Q: What does MACE-MPA-0 (machine-learned potential) give for ZnGeSn2O6 [R3]?
A: The average volume per atom is 13 A^3/atom.

Task: estimate the Stillinger-Weber (force field) result for ZnCdS2 [P-4m2].
Answer: average volume per atom 22 A^3/atom

Q: What does PET-OMAD-S (machine-learned potential) give for Hg3SeTe2 [P3m1]?
A: The average volume per atom is 33 A^3/atom.

Q: What does PET-OMat-S (machine-learned potential) give for TiPdSi2 [P21/m]?
A: The average volume per atom is 15 A^3/atom.